Ruddlesden-Popper Sr₄Ti₃O₁₀ supercell (2 f.u.) in which Ca replaces 4 of the Sr atoms, lowest arrangement found, stress-free, space group Aea2, the ideal Ruddlesden-Popper cell's axes a ≤ b; r²SCAN+rVV10 (remark: not checked against measurements; the Ruddlesden-Popper cell can't hold tilts that may lower it; includes local shifts around the defects); mean polar displacement of Ti along a: 0.034 Å; mean polar displacement of Ti along b: 0.034 Å; mean polar displacement of Ti along c: 0.000 Å
anatase TiO₂ co-doped with 1 Al on Ti and 1 F on O sites per 16 formula units, most stable configuration found, fully relaxed, Pm symmetry, ideal anatase axes, a ≤ b; LDA (remark: not checked against measurements; includes local shifts around the defects); mean polar displacement of Ti along a: 0.009 Å; mean polar displacement of Ti along b: 0.000 Å; mean polar displacement of Ti along c: 0.022 Å; ionic polarization from formal charges: 3.7 μC/cm²
anatase TiO₂ co-doped with 1 Sb on Ti and 1 N on O sites per 8 formula units, lowest-energy arrangement identified, unstressed, Cm, a ≤ b in the ideal anatase setting; LDA (remark: not checked against measurements; includes local shifts around the defects); mean polar displacement of Ti along a: 0.000 Å; mean polar displacement of Ti along b: 0.002 Å; mean polar displacement of Ti along c: 0.016 Å; ionic polarization from formal charges: 2.7 μC/cm²
anatase TiO2 with 2 Sc for Ti and 1 O vacancy in 12 formula units, lowest arrangement found, stress-free, space group P1, the ideal anatase cell's axes a ≤ b; LDA (remark: not checked against measurements; includes local shifts around the defects); mean polar displacement of Ti along a: 0.008 Å; mean polar displacement of Ti along b: 0.010 Å; mean polar displacement of Ti along c: 0.013 Å
PbTiO₃ crystallized in a perovskite lattice, Cm phase, (001) film biaxially strained by -1%, pseudocubic setting with a ≤ b; PBEsol (remark: not checked against measurements; functionals give different space groups); mean polar displacement of Ti along a: 0.127 Å; mean polar displacement of Ti along b: 0.127 Å; mean polar displacement of Ti along c: 0.168 Å
Ruddlesden-Popper Ca3Ti2O7, stress-free, space group Cmc21, the ideal Ruddlesden-Popper cell's axes a ≤ b; r²SCAN+rVV10 (remark: not checked against measurements); mean polar displacement of Ti along a: 0.038 Å; mean polar displacement of Ti along b: 0.038 Å; mean polar displacement of Ti along c: 0.000 Å
SrTiO₃ (perovskite, 4 f.u. cell, 1 Hf in place of Ti), (111) film clamped to the lattice of SrRuO3, space group P1, pseudocubic axes a ≤ b ≤ c; LDA (remark: not checked against measurements; for one orientation of the dopants; omits the quantum motion that keeps real SrTiO3 non-polar; includes local shifts around the defects); mean polar displacement of Ti along a: 0.005 Å; mean polar displacement of Ti along b: 0.012 Å; mean polar displacement of Ti along c: 0.056 Å
TiO₂ in the rutile structure with Ga on 2 of the Ti sites and Cl on 2 of the O sites in 8 formula units, minimum-energy configuration among those examined, no residual stress, sp. gr. Cm, rutile parent-cell axes (a ≤ b); LDA (remark: not checked against measurements; undoped rutile TiO2 comes out much too soft; includes local shifts around the defects); mean polar displacement of Ti along a: 0.068 Å; mean polar displacement of Ti along b: 0.068 Å; mean polar displacement of Ti along c: 0.051 Å
rutile TiO2 with 1 Ge for Ti in 8 formula units, (101) film clamped to the lattice of SnO2, space group P1, the ideal rutile cell's axes; PBEsol (remark: not checked against measurements; undoped rutile TiO2 comes out much too soft; includes local shifts around the defects); mean polar displacement of Ti along a: 0.076 Å; mean polar displacement of Ti along b: 0.078 Å; mean polar displacement of Ti along c: 0.042 Å
TiO₂:Al (rutile, 2 Al_Ti + 1 V_O in 8 f.u.), (101) film strained to lattice-match MoO₂, minimum-energy configuration among those sampled, P1 space group, ideal rutile coordinate system; PBEsol (remark: not checked against measurements; undoped rutile TiO2 comes out much too soft; includes local shifts around the defects); mean polar displacement of Ti along a: 0.083 Å; mean polar displacement of Ti along b: 0.085 Å; mean polar displacement of Ti along c: 0.045 Å
anatase TiO₂ co-doped with 1 Gd substituting for Ti and 1 interstitial H per 8 formula units, most stable arrangement identified, P1 cell fully relaxed at 0 GPa, ideal anatase axis convention with a ≤ b; PBEsol (remark: not checked against measurements; includes local shifts around the defects); mean polar displacement of Ti along a: 0.020 Å; mean polar displacement of Ti along b: 0.040 Å; mean polar displacement of Ti along c: 0.044 Å
perovskite SrTiO3 with 2 interstitial H and 1 Sr vacancy in 4 formula units, lowest arrangement found, stress-free, space group Cm, pseudocubic axes a ≤ b ≤ c; PBEsol (remark: not checked against measurements; omits the quantum motion that keeps real SrTiO3 non-polar; includes local shifts around the defects); mean polar displacement of Ti along a: 0.153 Å; mean polar displacement of Ti along b: 0.077 Å; mean polar displacement of Ti along c: 0.000 Å
CaTiO₃ (perovskite, 8 f.u. cell, 2 Sn in place of Ti), single stress-free SQS cell, P21, axes apc ≤ bpc ≤ cpc; PBEsol (remark: not checked against measurements; includes local shifts around the defects); mean polar displacement of Ti along a: 0.007 Å; mean polar displacement of Ti along b: 0.000 Å; mean polar displacement of Ti along c: 0.000 Å; ionic polarization from formal charges: 0.3 μC/cm²
rutile-structured TiO₂, (100) layer lattice-matched to MoO₂ by in-plane strain, C2 symmetry, axes labeled as in ideal rutile; PBEsol (remark: not checked against measurements; undoped rutile TiO2 comes out much too soft); mean polar displacement of Ti along a: 0.000 Å; mean polar displacement of Ti along b: 0.000 Å; mean polar displacement of Ti along c: 0.001 Å; ionic polarization from formal charges: 0.3 μC/cm²
TiO₂:Sc (rutile, 2 Sc_Ti + 1 V_O in 8 f.u.), min-energy config. found, (110) film, +2% biaxial strain, SG Imm2, ideal rutile axes, a ≤ b; LDA (remark: not checked against measurements; functionals disagree on whether it's polar; for one orientation of the dopants; undoped rutile TiO2 comes out much too soft; includes local shifts around the defects); mean polar displacement of Ti along a: 0.034 Å; mean polar displacement of Ti along b: 0.034 Å; mean polar displacement of Ti along c: 0.000 Å; ionic polarization from formal charges: 3.9 μC/cm²
TiO₂:Er (rutile, 2 Er_Ti + 1 V_O in 16 f.u.), most stable ordering identified (P1), optimized at zero stress, undistorted rutile axes labeled so that a ≤ b; PBEsol (remark: not checked against measurements; the rutile cell can't hold a distortion that may lower it; undoped rutile TiO2 comes out much too soft; includes local shifts around the defects); mean polar displacement of Ti along a: 0.053 Å; mean polar displacement of Ti along b: 0.047 Å; mean polar displacement of Ti along c: 0.029 Å